Simulation summary

crystal  symmetry  system  theory  remark  result
Mg4BC  P3m1  -  PBEsol  -  DOS near EF (about ±0.4 eV) 0.286 states/eV per atom
Ti4Ru3  R-3  on the lattice of Ti4Co3  PBEsol  -  DOS near EF (about ±0.4 eV) 0.641 states/eV per atom
Ca3Ag2Sn2As4  P-3m1  +1% biaxial strain in the (0001) plane  r2SCAN+rVV10  -  DOS near EF (about ±0.4 eV) 0.134 states/eV per atom; strain energy 2.201 meV per atom; mean in-plane stress (negative in compression) 1.425 GPa
HfWN2  P-6  +1.6% biaxial strain in the (10-10) plane  LAK  -  DOS near EF (about ±0.4 eV) 0.160 states/eV per atom
BaCaSi4  P6/mmm  -  HSE06  -  DOS near EF (about ±0.4 eV) 0.413 states/eV per atom
CuAlSe2  Pmn21  -  LDA  -  DOS near EF (about ±0.4 eV) 0.048 states/eV per atom
Sc6AlGaO  P42/mmc  -  LDA  -  DOS near EF (about ±0.4 eV) 0.986 states/eV per atom
FeAl5  P-62m  spins alternating (10-11) planes  r2SCAN  -  DOS near EF (about ±0.4 eV) 0.363 states/eV per atom; max. atomic spin moment ms 1.968 μ_B; ΔE relative to the FM-initialized calculation -54.85 meV per Fe atom
Mn7Pd9  I4/mmm  at 12 GPa  r2SCAN  not the ground state  DOS near EF (about ±0.4 eV) 0.306 states/eV per atom; spin polarization near EF -19.64 %; max. atomic spin moment ms 4.120 μ_B
Ta7Pd6  R-3m  -  PBEsol  -  DOS near EF (about ±0.4 eV) 0.877 states/eV per atom; shear modulus (VRH average) 100.5 GPa; Hill-averaged Young's modulus 263.7 GPa; c11 400.1 GPa; c12 156.5 GPa; c13 149.6 GPa
Ti6C3S2  C2/m  +2% biaxial strain in the (100) plane  HSE06  -  DOS near EF (about ±0.4 eV) 0.364 states/eV per atom; strain energy 9.340 meV per atom; mean in-plane stress (negative in compression) 5.702 GPa
NbW3Se7Te  P3m1  -  r2SCAN  -  DOS near EF (about ±0.4 eV) 0.258 states/eV per atom
Au2InSeS2  Cc  -  vdW-DF-cx  -  DOS near EF (about ±0.4 eV) 0.211 states/eV per atom
In7Zn5  Pmm2  on the lattice of In7Sn5  HSE06  doubtful  DOS near EF (about ±0.4 eV) 0.398 states/eV per atom
Sr3MnFeO7  I4mm  -  PBEsol  -  DOS near EF (about ±0.4 eV) 0.237 states/eV per atom; spin polarization near EF -29.06 %; max. atomic spin moment ms 2.638 μ_B
Y4GeBiSe2  Imma  -3% biaxial strain in the (001) plane  r2SCAN  -  DOS near EF (about ±0.4 eV) 0.259 states/eV per atom; strain energy 29.70 meV per atom; mean in-plane stress (negative in compression) -6.411 GPa